With PBEsol, we obtain for the (001) surface of SrGa2Al [Pnma] (17.2 Å film) a WF of 3.60 eV. Calculations on HgZn3Te4 [Pmm2] with PET-OMat-S (machine-learned potential) yield an E_form of -0.39 eV/atom. Calculations on a (101̄0) slab of AlAu₂Zr [P6₃/mmc, no. 194] (3.8 Å film) with MS-B86bl (remark: doubtful: it includes the strain energy of another functional's geometry) yield a surface energy σ of 1.82 J/m2. With r2SCAN, we obtain for the (110) surface of ScAuZnAl [F-43m] (11.4 Å film) a density of states N(E) averaged over approximately EF ± 0.2 eV of 0.374 states/eV per atom. Calculations on the point defect Sn_Te in 1T-NbTe₂ (12.5% Sn) with r2SCAN+D3(BJ) yield a density of states N(E) averaged over approximately EF ± 0.4 eV of 0.612 states/eV per atom. With PBEsol, we obtain for the neutral point defect V_Ga (8-fold site) in CaGa₃Ir [I4mm, no. 107] (25-atom cell) an average outward displacement of the defect's nearest neighbors of -0.310 Å and a maximum host-atom displacement of 0.915 Å. Calculations on a nanosheet of C₂MnO₆ [R3̄, no. 148] (4 layers) with r2SCAN+rVV10 yield a valence band maximum below the vacuum level of 8.08 eV. Calculations on the neutral point defect Ca_Mg (next to 2 Ca, 3 In and 5 Mg) in Ca₃In₄Mg₇ [P1̄, no. 2] (28-atom cell) with r2SCAN+D3(BJ)+SOC yield a density of states N(E) averaged over approximately EF ± 0.4 eV of 0.462 states/eV per atom. Calculations on a (110) slab of CaZn [Pm3̄m, no. 221] (15.3 Å film) with r2SCAN yield an avg. NN distance rNN of 3.077 Å, a film thickness (nucleus to nucleus) of 13.10 Å and a shortest interatomic distance of 3.018 Å. Calculations on As₂Ca₄ClI [C2/m, no. 12] with PBEsol (remark: doubtful: it relaxed to a cell whose proportions differ from the given one's by over 8%) yield a volume per atom of 27.7 Å^3/atom. With HISS, we obtain for the point defect Au_Ge in Ge₂Hf₃ [P4/mbm, no. 127] (1 in 12) a density of states N(E) averaged over approximately EF ± 0.4 eV of 0.484 states/eV per atom. Calculations on the point defect Mo_Fe (site 1 of 2) in Fe₃O₄ [Cmcm, no. 63] (1 in 18) with r2SCAN (remark: not the ground state; doubtful: the average over energy may be far from the value at the Fermi level itself, and can even change the other way) yield a density of states N(E) averaged over approximately EF ± 0.4 eV of 0.348 states/eV per atom and an electron spin polarization in an energy window around EF of -86.09 %.